Calculations on O vacancy in Zn4B6O13 (I-43m) (site 24g at 0.14 0.14 0.42, in the growth that favours it most) with r²SCAN with HSE06 band edges (remark: further charges may be stable) yield a formation energy with the Fermi level at midgap of 0.76 eV.
With r²SCAN with HSE06 band edges, we obtain for fluorine replacing oxygen (FO) in monoclinic O6 Sc3 Y1 (P2_1/m, monoclinic) (2e site, x = 0.12, y = 0.25, z = 0.96, in the growth limit that most favours the defect) a formation energy with the Fermi level at midgap of -1.69 eV.
With r²SCAN with HSE06 band edges, we obtain for a calcium self-interstitial (Ca_i) in monoclinic Bi2 Ca1 O4 (C2/m, monoclinic) (under the most favorable growth conditions for the defect) (remark: further charges may be stable) a formation energy with the Fermi level at midgap of 1.31 eV.
Calculations on silicon replacing gallium (SiGa) in defect chalcopyrite ZnGa2Se4 (Wyckoff 2c, x = 0, y = 0.5, z = 0.25, in the chemical potential limit that most favors the defect) with r²SCAN with HSE06 band edges yield a formation energy with the Fermi level at midgap of 0.33 eV.
Calculations on fluorine replacing tellurium (FTe) in orthorhombic Sb1 Sc1 Te3 (Pnma, orthorhombic) (Wyckoff 4c, x = 0.49, y = 0.25, z = 0.62, in the chemical potential limit that most favors the defect) with r²SCAN+rVV10 with HSE06 band edges yield a formation energy with the Fermi level at midgap of 1.20 eV.
With r²SCAN with HSE06 band edges, we obtain for fluorine replacing tellurium (FTe) in monoclinic Al1 Cu1 Se1 Te1 (Cc, monoclinic) (under the most favorable growth conditions for the defect) (remark: further charges may be stable) a formation energy with the Fermi level at midgap of 2.48 eV.
Calculations on interstitial Se in MgCdSe2 (P-4m2) (in the growth that favours it most) with r²SCAN+rVV10 with HSE06 band edges yield a formation energy with the Fermi level at midgap of 1.49 eV.
Calculations on Hf on Sc's site in ScI3 (R-3) (in the growth that favours it most) with r²SCAN+rVV10 with HSE06 band edges (remark: further charges may be stable) yield a formation energy with the Fermi level at midgap of -0.30 eV.
Calculations on germanium on the aluminum site (GeAl) in kyanite-type Al2GeO5 (P-1, triclinic) (2i site at (0.04, 0.32, 0.3), under the growth conditions most favorable for the defect) with r²SCAN with HSE06 band edges yield a formation energy with the Fermi level at midgap of 0.16 eV.
Calculations on sulfur on the oxygen site (SO) in tetragonal O5 S2 Sm2 Ti2 (I4/mmm, tetragonal) (Wyckoff 2a (0, 0, 0), at the chemical potential limit that most favors the defect) with r²SCAN with HSE06 band edges yield a formation energy with the Fermi level at midgap of 1.34 eV.
With r²SCAN with HSE06 band edges, we obtain for hydrogen at an interstitial site (H_i) in tetragonal ordered Mg0.25Zn0.75Se (I-42m, tetragonal) (under the most favorable growth conditions for the defect) a formation energy with the Fermi level at midgap of 1.95 eV.
With r²SCAN with HSE06 band edges, we obtain for hydrogen at an interstitial site (H_i) in hexagonal Ga1 I3 O9 (P6_3, hexagonal) (in equilibrium with the host's decomposition products) a formation energy with the Fermi level at midgap of 0.78 eV.
With r²SCAN with HSE06 band edges, we obtain for Zn on Sc's site in Sc4C3 (I-43d) (in the growth that favours it most) a formation energy with the Fermi level at midgap of 1.45 eV.
Calculations on an yttrium self-interstitial (Y_i) in orthorhombic Ag1 Se2 Y1 (P2_12_12_1, orthorhombic) (under the most favorable growth conditions for the defect) with r²SCAN with HSE06 band edges (remark: further charges may be stable; From another starting structure this defect rearranged the whole cell, so a lower form exists, its energies are upper limits, and its levels may be wrong) yield a formation energy with the Fermi level at midgap of 3.12 eV.
Calculations on fluorine replacing oxygen (FO) in tetragonal Ba1 La2 O5 Pt1 (P4/mbm, tetragonal) (Wyckoff site 2b, x = 0, y = 0, z = 0.5, growth conditions minimizing the defect formation energy) with r²SCAN with HSE06 band edges yield a formation energy with the Fermi level at midgap of 0.97 eV.
With r²SCAN with HSE06 band edges, we obtain for Sm vacancy in RbSmO2 (R-3m) (in the growth that favours it most) a formation energy with the Fermi level at midgap of 1.34 eV.
With r²SCAN with HSE06 band edges, we obtain for W on Zn's site in Zn2WO4 (C2/c) (in the growth that favours it most) (remark: further charges may be stable) a formation energy with the Fermi level at midgap of 2.85 eV.
Calculations on hydrogen at an interstitial site (H_i) in monoclinic As2 Ba1 O8 Zn2 (P2_1/c, monoclinic) (under the most favorable growth conditions for the defect) with r²SCAN with HSE06 band edges yield a formation energy with the Fermi level at midgap of 0.39 eV.
Calculations on a selenium vacancy (VSe) in hexagonal Ga1 Se1 (P-6m2, hexagonal) (Wyckoff position 2g (0, 0, 0.35), chemical potential limit giving the lowest defect formation energy) with r²SCAN+rVV10 with HSE06 band edges yield a formation energy with the Fermi level at midgap of 1.71 eV.
With r²SCAN+rVV10 with HSE06 band edges, we obtain for boron replacing silicon (BSi) in trigonal Cl2 Si1 Tb2 (P-3m1, trigonal) (under the most favorable growth conditions for the defect) a formation energy with the Fermi level at midgap of 1.20 eV.
With r²SCAN with HSE06 band edges, we obtain for a magnesium self-interstitial (Mg_i) in triclinic Mg4 N4 Ti1 (P-1, triclinic) (under the most favorable growth conditions for the defect) (remark: further charges may be stable) a formation energy with the Fermi level at midgap of 2.44 eV.
With r²SCAN with HSE06 band edges, we obtain for an oxygen vacancy (VO) in α-NdB3O6 (8f site at (0.11, 0.11, 0.71), most favorable growth conditions for the defect) a formation energy with the Fermi level at midgap of 1.80 eV.
Calculations on magnesium replacing aluminum (MgAl) in chalcopyrite CuAlS2 (under the most favorable growth conditions for the defect) with r²SCAN with HSE06 band edges yield a formation energy with the Fermi level at midgap of -0.23 eV.
Calculations on phosphorus replacing arsenic (PAs) in tetragonal As2 Ba1 Ge2 (P4_2mc, tetragonal) (under the most favorable growth conditions for the defect) with r²SCAN+rVV10 with HSE06 band edges yield a formation energy with the Fermi level at midgap of 0.06 eV.